Computed values

Calculations on Os on the Al site (Os_{Al}) in AlN (charge -1, spin 1, about C3v symmetry, nucleus: Al with 4 N at 1.87 to 1.93 Å, 3.27 Å from the atom with the most spin, mean of 3 alike) with hybrid DFT (HSE06) (remark: the isotropic part lacks core polarization) yield a ²⁷Al isotropic hyperfine coupling constant of 5.24 MHz and a ²⁷Al dipolar hyperfine coupling b (A_∥ = a_iso + 2b) of 0.48 MHz.